crystal	symmetry	case	theory	remark	result
W solute at the (11-24)[1-100] STGB in hcp Ru	-	sitting substitutionally on Ru positions, solute excess counted as 1.55 solute atoms per nm²	r²SCAN + Landauer transport	this method missed its lab check on pure metals' clean boundaries; may not be converged	specific resistance added to the clean boundary's -0.003 fΩ m²; specific resistance 0.740 fΩ m²; mean electron reflection probability 56.6 %; Landauer conductance per area 0.7646 ×10¹⁵ S/m²
Si	Fd-3m	Ga on Si's site at the coherent twin boundary on (111), charge -1, relative to its site in the bulk	HSE06 on r²SCAN geometries (VASP)	not checked against measurements	site energy (1.2 Å from the fault's middle, in hexagonal stacking) -0.026 eV; site energy (2.0 Å from the fault's middle, in cubic stacking) -0.003 eV
am-Ga2O3	-	Ga atom (bonded to 4 O at 1.86 to 1.88 Å), quenched structure 4, no defects	HSE06 on r²SCAN geometries	such values missed their lab check; a learned potential made the glass	quadrupole coupling C_Q of ⁷¹Ga -20.4 MHz
Langmuir–Hinshelwood step cyclo[C(CHC)CHCHCHCH](a) + O(a) → cyclo[C(CHC)CCHCHCH](a) + OH(a) over Ir(111)	-	-	optB88-vdW//rev-vdW-DF2	not checked against measurements	reaction energy (each species adsorbed separately) 0.86 eV
methylated amorphous SiO2 (a model of SiOCH), with 2.8 Si-CH3 and 1.4 OH per nm²	-	dicarbonyl(cyclopentadienyl)cobalt adsorbed, 1.45 nm² cell	transition-state theory on HSE06-D3(BJ)//r²SCAN+rVV10	not checked against measurements; one patch of a glass that a learned potential made; the slab may have a lower form	Arrhenius activation energy of molecular desorption (250 °C) 0.70 eV; log10 of the rate constant of molecular desorption in s⁻¹ (150 °C) 9.2; log10 of the rate constant of molecular desorption in s⁻¹ (250 °C) 10.8; log10 of the rate constant of molecular desorption in s⁻¹ (350 °C) 11.9; log10 of the rate constant of molecular desorption in s⁻¹ (450 °C) 12.6
CO2 adsorbed on the (110) facet of Al3Ti with Al as the terminating layer	-	-	r²SCAN+rVV10//rev-vdW-DF2	the same calculation in rev-vdW-DF2 missed its lab check	adsorption energy (negative if bound) -0.85 eV; formation energy (against H2O(g), CH4(g) and H2(g)) 1.47 eV
NH3 adlayer on the Al/Ir-terminated IrAl(110) surface	-	1.02 nm² of surface per periodic cell	RPBE//rev-vdW-DF2	not checked against measurements; at best metastable in rev-vdW-DF2	mean adsorption energy per adsorbate (negative if bound) (7.8 per nm²) 0.14 eV
monoclinic HfO2(-111) hydroxylated to 2.3 bridged and 2.3 terminal OH groups/nm²	-	Si atom (in C3H7Cl2Si; bonded to C and 2 Cl, and to 2 O of the surface) of the adsorbed product of the step O-H* + Si(nPr)Cl3 → O-Si(nPr)Cl2* + HCl, at a coverage of 0.76/nm²	HSE06 ΔSCF on r²SCAN+rVV10 geometries	its lab check passed, but had no case like this; the product may have lower forms	core-level Si 2p3/2 binding energy (from the vacuum level of the adsorbate-free surface, calibrated to one measured line) 107.00 eV
gas-phase dissociative ionization e⁻ + Si(OMe)(OEt) → Si(OMe)⁺ + OEt + 2 e⁻	-	-	PBE0-D3(BJ)//ωB97X-D3(BJ)	not checked against measurements; a structure keeps a stray imaginary mode	thermochemical threshold energy at 0 K 10.85 eV
H loss from CHCHCCHCHC* to give CCHCHCCHC* and H* on Si-terminated C49-TiSi2(021) (a axis shortest, b axis longest)	-	-	harmonic transition-state theory on r²SCAN+rVV10//rev-vdW-DF2	the same calculation in rev-vdW-DF2 missed its lab check on barriers	log10 of the backward rate constant in s⁻¹ (300 °C, per site at unit coverages) 9.1
amorphous In-Ga-Zn-O (In:Ga:Zn = 1:1:4)	-	O atom (bonded to 1 In and 3 Zn; 3.61 Å from the defect) at interstitial H (charge -1; as a hydroxyl; nearest metals Zn at 2.2 Å, Zn at 2.7 Å, In at 2.7 Å, Zn at 2.7 Å and Zn at 2.8 Å)	HSE06 on r²SCAN geometries	such values missed their lab check; a learned potential made the glass; it may ionize in a larger cell; metals trap two of the electrons, and in HSE06 such forms are almost never as stable as charge +1	quadrupole coupling C_Q of ¹⁷O 3.36 MHz
NH2⁻ + TiF2 fragmentation channel in DEA to gaseous TiF2(NH2)	-	-	PBE0-D3(BJ)//ωB97X-D3(BJ)	not checked against measurements	thermochemical threshold energy at 0 K 3.48 eV